Calculated properties

Within DD-r2SCANH, gallium tantalate (No. 65) is found to have a calculated minimum vertical band gap of 4.150 eV. Within HSE06+D3, Li4NI (No. 129) is found to have a wavenumber of the lowest-lying optical phonon at the Brillouin zone centre (negative if imaginary) of -227.3 cm⁻¹. iodine monobromide (No. 14) (pressure: 1 GPa) was studied in LDA, where its volume per atom equals 31 Å³ per atom. CdPSeTe2 (C2/m) was studied in HSE06+D3, where its calculated bandgap energy equals 1.6 eV. HfTi2In (No. 123) was studied in PBEsol, where its wavenumber of the lowest-lying optical phonon at the Brillouin zone centre (negative if imaginary) equals 122.9 cm⁻¹. Within r2SCAN, Mg2Si2PSb3 (No. 5) is found to have a harmonic mean of the directional hole effective masses of 0.237 m₀ and a highest Γ-point phonon frequency of the simulation cell of 430.3 cm⁻¹. Sr2AuO2I (R-3m) was studied in r2SCAN+D3(BJ), where its volume per atom equals 24 Å³ per atom. Within PBEsol, In3AsSb2 (No. 164) is found to have a ΔHf of 0.0 eV atom⁻¹. Within LDA, xenon (No. 194) (pressure: 4.5 GPa) (remark: without LO-TO splitting) is found to have a highest phonon wavenumber at q = 0 (without LO–TO splitting) of 106 cm⁻¹. InScO2 (No. 12) was studied in r2SCAN, where its density of states N(E) averaged over approximately EF ± 0.4 eV equals 0.297 states/eV per atom and its highest Γ-point phonon frequency of the simulation cell equals 603.5 cm⁻¹. HfVGe4 (No. 12) was studied in r2SCAN, where its volume per atom equals 16 Å³ per atom. Within GFN1-xTB (tight binding), h-boron nitride (No. 194) ([1-100] axis strained uniaxially by +1.5%) is found to have a wavenumber of the lowest-lying optical phonon at the Brillouin zone centre (negative if imaginary) of 10.64 cm⁻¹. Within PBEsol+D3(BJ), Cu4P (No. 87) is found to have a density of states N(E) averaged over approximately EF ± 0.2 eV of 0.291 states/eV per atom. Within rev-vdW-DF2, Hf3TaSe6Te2 (No. 10) is found to have a volume per atom of 26 Å³ per atom. Within HSE06+D3(BJ), Ge2STe3 (No. 8) (+1.6% isotropic strain within the (001) plane) (remark: doubtful: a label or description may not fit the structure that was computed) is found to have a volume per atom of 31 Å³ per atom. Ca2Bi3 (No. 71) was studied in HSE06, where its density of states N(E) averaged over approximately EF ± 0.2 eV equals 0.347 states/eV per atom.